First-principles data

compound	space group	theory	number of 5d electrons per cerium atom in filled states	DOS-weighted average of E − E_VBM over occupied Ce 5d states [eV]	number of 4f electrons per cerium atom in filled states	DOS-weighted average of E − E_VBM over occupied Ce 4f states [eV]	number of 4d electrons per palladium atom in filled states	DOS-weighted average of E − E_VBM over occupied Pd 4d states [eV]
CePdSb	P6_3/mmc	r2SCAN	1.9	-2.88	1.2	-0.69	9.4	-3.42